Formula & Symmetry & Method & ρ × λ (worst axis) [×10⁻¹⁶ Ω m²] \\
\hline
Hf4NiRu3 & Pmmm & r²SCAN & 37.3 \\
tetragonal Ni2ZrMg & P4/mmm & r²SCAN & 9.67 \\